Calculated properties

| Compound | Space group | System | Functional | Remark | ⁷Li Fermi contact coupling A$_{iso}$ [MHz] | ⁷Li dipolar hyperfine coupling T (A∥ = a$_{iso}$ + 2T) [MHz] | Quadrupole coupling constant χ(⁷Li) [MHz] | Spin density integrated over the atom's Voronoi cell [electrons] |
|---|---|---|---|---|---|---|---|---|
| alpha-quartz SiO$_2$ | #154 | Li$_{\mathrm{i}}$-Al$_{\mathrm{Si}}$, charge +1, spin 1/2, about C1 symmetry, nucleus: Li with 4 O at 1.93 to 2.00 Å, 1 Al at 2.58 Å and 1 Si at 2.59 Å, part of the defect, 3.8 Å from the atom with the most spin | DD-PBE0 on HSE06 geometries | HSE06, which gave the structure, may spread the hole too far | -0.31 | 0.53 | 0.09 | 0.000 |
| wurtzite AlN | P63mc | Li on Al's site next to Zn on Al's site, charge -1, spin 1, about Cs symmetry, nucleus: Li with 4 N at 1.92 to 2.23 Å, part of the defect, 2.23 Å from the atom with the most spin | DD-PBE0 on HSE06 geometries | - | -2.27 | -1.74 | 0.37 | 0.071 |